{"compound": "VN", "space_group": "Fm-3m", "system": "in tension along [110], other stresses relaxed", "method": "DFT (r2SCAN)", "remark": "in r2SCAN the structure is unstable, or nearly so, even before it's strained", "minimum V–N distance at maximum stress among atoms that are neighbors in the unstrained crystal [Å]": 1.9, "longest V-N distance at maximum stress among pairs that are neighbours in the undeformed lattice [Å]": 2.44}